* Sn6GeSi5 in #6, Al_Si (site 3 of 5), 1 in every 10 substituted: PBEsol electronic DOS in a window of about ±0.4 eV centered on the Fermi energy 0.167 states/eV per atom
* CuPdAsO in #129, neutral Pd_Cu, 32-site supercell: PBEsol electronic DOS in a window of about ±0.4 eV centered on the Fermi energy 0.555 states/eV per atom
* Pt7MgCa2P3 in #119, neutral V_Ca, 26-site supercell: HSE06 electronic DOS in a window of about ±0.4 eV centered on the Fermi energy 0.276 states/eV per atom
* ScY2LaP4 in #10, Si_P (next to 1 La, 2 Sc and 3 Y), 1 in every 16 substituted: HSE12s electronic DOS in a window of about ±0.4 eV centered on the Fermi energy 0.171 states/eV per atom
* Al3Pd in #11: HISS electronic DOS in a window of about ±0.4 eV centered on the Fermi energy 0.202 states/eV per atom
* InCu4Ca in #216: LDA electronic DOS in a window of about ±0.4 eV centered on the Fermi energy 0.420 states/eV per atom
* cubic antiperovskite SnBa3N, In_Sn, 1 in every 8 substituted: v2-sregTM electronic DOS in a window of about ±0.4 eV centered on the Fermi energy 1.185 states/eV per atom
* Sn3Ge7Si2 in #5, neutral V_Sn (next to 2 Ge and 2 Sn), 36-site supercell: SCAN electronic DOS in a window of about ±0.4 eV centered on the Fermi energy 0.142 states/eV per atom
* La8As3PSe4 in #166, Hf_La (next to 2 As, 1 P and 3 Se), 1 in every 16 substituted: r2SCAN electronic DOS in a window of about ±0.4 eV centered on the Fermi energy 0.430 states/eV per atom
* GaY6As2Se3 in #12, neutral As_Se (site 1 of 2), 36-site supercell: r2SCAN+SOC electronic DOS in a window of about ±0.4 eV centered on the Fermi energy 0.263 states/eV per atom
* Ga2Cu2MgSr in #12: PBEsol electronic DOS in a window of about ±0.4 eV centered on the Fermi energy 0.400 states/eV per atom
* Pt3Pd5 in R-3m, Au substituting for Pd (site 3 of 3), 1 in 20: HSE06 electronic DOS in a window of about ±0.4 eV centered on the Fermi energy 1.183 states/eV per atom
* PtY8P3Te4 in #166: vdW-DF3-opt1 electronic DOS in a window of about ±0.4 eV centered on the Fermi energy 0.524 states/eV per atom
* ZrNi4Ga in F-43m, neutral Ga-on-Zr antisite, 24-atom cell: optB86b-vdW electronic DOS in a window of about ±0.4 eV centered on the Fermi energy 0.750 states/eV per atom
* alpha′-FeCo, Pb_Fe, 1 in every 16 substituted: BLYP electronic DOS in a window of about ±0.4 eV centered on the Fermi energy 0.916 states/eV per atom, degree of spin polarisation around EF -65.40 %, M_tot per cell 66.52 Bohr magnetons, largest atomic spin magnetic moment 2.687 Bohr magnetons
* Au2Ca in #74, neutral N_i, 24-site supercell: LDA electronic DOS in a window of about ±0.4 eV centered on the Fermi energy 0.297 states/eV per atom